Formula & Symmetry & Method & Result \\
\hline
Se2Te & C2, #5 & DFT (LDA) & directional harmonic mean hole mass ⟨1/mh*⟩⁻¹ 0.286 m₀ \\
Mg2PtGaO6 & R3 & SevenNet-l3i5 (machine-learned potential) & incompressibility 156 GPa \\